[RPBE on rescaled r²SCAN geometries] Rh (space group Fm-3m), cleavage through a sheet of Re on Rh sites in the (111) plane, 4.0 Re per nm² or 1 per 4 primitive cells of the plane, neutral cell, cut between atomic planes 2.19 Å apart (remark: the same calculation in r2SCAN missed its lab check; may be of another magnetic state): change in the relaxed work of separation per Re atom (its segregation energy from the crystal to the new surface, negative if it embrittles) = 0.55 eV, relative change in the relaxed work of separation (from the pure crystal's) = 9.3 %